Crystal	Space group	Case	Method	Remark	Surface energy [J/m²]
Sc3TlB	Pm-3m, #221	(100) face	r²SCAN	-	1.22
NdMgGa	P-62m	(11-20) surface	r²SCAN	-	1.14
Ti3ZnO	Pm-3m, #221	(111) face	PBEsol	-	2.02
dhcp Pr	-	(20-23) face	r²SCAN	-	0.86
MnRhSb6	C2/m, #12	(010) face	r²SCAN	-	0.67
NaZn2Al4	Cmmm, #65	(001) face	r²SCAN	-	0.80
Ca2YIr4Ge4	I-42m, #121	(111) face	r²SCAN	-	1.48
Ta3Al	Pm-3n, #223	(321) face	r²SCAN	-	2.44
Zr2Rh3Pd3	Pmmm, #47	(112) face	r²SCAN	-	2.04
Ca9Pb3O2	P-3m1	(10-10) surface	r²SCAN	-	0.80
famatinite-type Cu3SbSe4	-	(102) face	r2SCAN+rVV10	-	0.43
Pt3S2	R32, #155	(10-14) face	r²SCAN	perhaps lowered by a distortion	0.25
Pr3SnTe2	C2/c, #15	(10-1) face	r2SCAN+rVV10	-	0.66
CaLaMgTaO6	P21	(112) surface	r²SCAN	-	1.33
DyCuOSe	P4/nmm, #129	(001) face	r2SCAN+rVV10	may be polar	1.87
MnNiAl2	P4/mmm, #123	(101) face	r²SCAN	-	1.93
Sc11Cu4Al9	Cmmm	(230) surface	r²SCAN	-	1.55
ScTaRu2	Fm-3m, #225	(211) face	PBEsol	-	2.84
Ba2Ru7O18	P-1, #2	(01-1) face	r²SCAN	-	1.11
Ag2CdZn3Ga2S8	P-4, #81	(102) face	r2SCAN+rVV10	-	0.64
Sm	Fm-3m, #225	(311) face	r²SCAN	-	1.04
RbCrV2O7	P21/c, #14	(110) face	r2SCAN+U	-	0.43
BiZrO4	P-1, #2	(01-1) face	r2SCAN+rVV10	-	0.92
Cu2ZnSiSe2S2	Pmn21, #31	(230) face	r²SCAN	-	0.37